| Formula | Case | Functional | Remark | Result |
|---|---|---|---|---|
| fluorinated bixbyite Y2O3(111), with 9.3 F per nm² | etch step HBr(g) → Br (on 1 Y) + H (on 1 O) (HBr splitting its H-Br bond, starting over Y and O), 1.94 nm² cell | r2SCAN+rVV10 | the surface has many forms, and lower ones may exist | zero-point energy correction to the reaction energy, from separated reactants to product 0.15 eV |
| slab of Ge(110) whose top-layer atoms are each capped with one H | etch step (*Ge)(*GeH)2GeF + F2(g) → (*GeH)2GeF2 + *GeF (F2 breaking the Ge-Ge back bond), 1.36 nm² cell | r2SCAN+rVV10 | - | ZPE correction to the reaction energy (separated reactants → product) 0.05 eV |
| LiF(100) facet | ligand transfer F* + SiBr(CH3)3 → Br* + SiF(CH3)3, which hands Br to a top Li atom (originally bonded to 5 F), 1.18 nm² cell | r2SCAN+rVV10 | the product has a lower form | change in zero-point energy from the separated reactants to the separated products 0.05 eV |
| non-crystalline HfSiO4 | reaction Si-O + H2S → Si-SH + H-O of one molecule with one Si-O bond, at one 1.62 Å bond picked as typical, with the attacked Si bonded to 4 O, and the leaving O to 2 Si at an angle of 138° to the bond | r2SCAN+rVV10 | a learned potential made the glass; other bonds change too | ΔE_ZPE for the reaction (starting from the free gas and the empty glass) 0.16 eV |
| low-cristobalite SiO2(101) with 4.9 single silanol groups per square nanometre | reaction O-WCl4* + N2H4 → O-WCl3(NHNH2)* + HCl (co-reactant's ligand exchange; following O-H* + WCl5 → O-WCl4* + HCl; the grafted W is bonded to one O and one OH of the surface), 1.63 nm² cell | r2SCAN+rVV10 | other bonds change too | zero-point correction to ΔE_rxn, from the separated reactants to the separated products -0.13 eV |
| adsorbate-free Si0.5Ge0.5(100)-p(2×2) (buckled dimers) | etch step (*Ge)2(*SiCl)GeCl → (*Ge)2GeCl2 + *Si (Cl moving from its neighbour; once the site has reacted with 1 Cl2), 1.22 nm² cell | r2SCAN+rVV10 | one random arrangement of the alloy; other bonds change too; the product isn't quite the equation's | zero-point correction to the reaction energy -0.02 eV |
| 3C-SiC(001)-2×1 with H on all other surface sites | reaction SiHCl(g) → SiHCl* (addition to dangling bonds; one Si atom bonds to the bare site) at a bare Si atom, a neighbouring Si bears H, 1.52 nm² cell | r2SCAN+rVV10 | - | zero-point energy correction to the reaction energy from the separated reactants to the product 0.09 eV |
| hydroxylated monoclinic HfO2(001), with 7.6 bridging OH per nm² | reaction O-H* + (O)2Zr(NMe2)2* → (O)3Zr(NMe2)* + HNMe2 (later ligand exchange; following O-H* + Zr(NMe2)4 → O-Zr(NMe2)3* + HNMe2 and then O-H* + O-Zr(NMe2)3* → (O)2Zr(NMe2)2* + HNMe2; the grafted Zr is bonded to three O of the surface), 1.06 nm² cell | r2SCAN+rVV10 | may be largely strain | change in zero-point energy on reaction to the separated products -0.03 eV |
| otherwise bare InN(10-10) | reaction Al(CH3)2* → AlCH3* + CH3* (decomposition of an adsorbed fragment; the group's CH3 moves to a surface In atom that is three or more bonds from its site, and its Al atom bonds to a surface N atom that is two bonds from its site) at two bonded surface atoms (In-H and N-Al(CH3)2), 1.61 nm² cell | r2SCAN+rVV10 | the initial surface has a lower form | zero-point vibrational energy (ZPVE) correction to the reaction energy 0.00 eV |
| AlN(0001) with co-adsorbed H on surrounding sites | reaction OH* + H* → O* + H2(g) (elimination from an adsorbed fragment; the group's H leaves with the other site's H, and its O atom bonds to that site) at two neighbouring top atoms (Al-OH and Al-H), H on three top atoms in four, 1.00 nm² cell | r2SCAN+rVV10 | the initial surface has a lower form; the surface rearranged as it relaxed | change in zero-point energy on reaction to the separated products -0.18 eV |
| bare monoclinic ZrO2(-111) | reaction SiCl3* → SiCl2* + Cl* (further dissociation; following Si2Cl6 → SiCl3* + SiCl3*; the grafted Si is bonded to one O of the surface; SiCl3 = trichlorosilyl), 1.33 nm² cell | r2SCAN+rVV10 | - | zero-point vibrational energy (ZPVE) correction to the reaction energy 0.03 eV |
| OH-terminated β-Ga2O3(010) with 5.8 terminal OH/nm² plus 5.8 bridging OH/nm² | reaction O-Ga(NMe2)2* + H2O → O-Ga(NMe2)(OH)* + HNMe2 (co-reactant's ligand exchange; following O-H* + Ga(NMe2)3 → O-Ga(NMe2)2* + HNMe2; the grafted Ga is bonded to one O and one OH of the surface), 1.37 nm² cell | r2SCAN+rVV10 | other bonds change too | zero-point correction to ΔE_rxn, from the separated reactants to the separated products 0.09 eV |
| (0001) surface of β-Si3N4 terminated by NH2 (6.0 nm⁻²) and NH (6.0 nm⁻²) | etch step (*N)2(*NH)Ti(NH2) + HCl(g) → (*N)2(*NH)TiCl + NH3(g) (HCl replacing NH2; Ti in place of the reacting Si atom), 1.50 nm² cell | r2SCAN+rVV10 | - | change in zero-point energy from isolated reactants to isolated products 0.11 eV |
| clean Si(001)-(2×1) surface | reaction GeH3C4H9(g) → GeH2C4H9* + H* (dissociative adsorption) at neighbouring atoms of two dimers in one row (bare Si and bare Si), 2.36 nm² cell | r2SCAN+rVV10 | a state with two lone dangling bonds may have a lower, spin-polarized form | zero-point correction to the reaction energy from the separated reactants to the product 0.03 eV |
| hydroxylated MgO(111) slab bearing 13.1 bridging OH per nm² | etch step *Mg + *OH + HCl(g) + H2O(g) → *Mg-Cl + H2O(g) + H2O(g) (HCl turning OH into H2O, with H2O as the proton's relay), 0.91 nm² cell | r2SCAN+rVV10 | - | change in zero-point energy from isolated reactants to isolated products 0.05 eV |
| non-crystalline Al2SiO5 | reaction Si-O + HCl → Si-Cl + H-O of one molecule with one Si-O bond, at one 1.6 Å bond picked for a low transition state, with the attacked Si bonded to 4 O, and the leaving O to 1 Si and 1 Al at an angle of 115° to the bond | r2SCAN+rVV10 | a learned potential made the glass; other bonds change too; the molecule falls apart with no barrier; the attacked bond doesn't fully break | ΔE_ZPE for the reaction (starting from the free gas and the empty glass) 0.15 eV |